Simulation summary

Cs2Te5 (C2/m)
functional: DFT-HSE06
mean distance between the cesium site and the 10 closest atoms: 4.060 Å